Crystal	Case	Functional	Remark	Result
Ru(0001), with a quarter layer of O in hcp hollows (2×2)	surface Ru atom (bonded to 9 Ru, and to O of the adsorbate; 1.2 Å below the adsorbate-free surface's top heavy atom; one of 3 alike) beside reacted RuO4 (split into O2Ru (on Ru) and 2 × O (on Ru)), coverage 0.99 per nm²	RPBE ΔSCF on r2SCAN+rVV10 geometries	its lab check passed, but had no case like this; other products may be lower	Ru 3d5/2 XPS peak position on a Fermi-referenced binding-energy scale calibrated with one measured line 279.97 eV; binding energy offset of the ruthenium 3d5/2 photoemission peak from the substrate's own peak -0.03 eV
bare RuAl(110)	surface Ru atom (bonded to 6 Al and 4 Ru, and to S of the adsorbate; 0.2 Å above the adsorbate-free surface's top heavy atom) beside reacted SF6 (split into F3S (on Ru), 2 × F (on Al and Ru) and F (on Al)), coverage 1.00 per nm²	r2SCAN ΔSCF on r2SCAN+rVV10 geometries	its lab check passed, but had no case like this; its calibration, in a metal, may not carry over; other products may be lower	Ru 3d5/2 XPS peak position on a Fermi-referenced binding-energy scale calibrated with one measured line 279.52 eV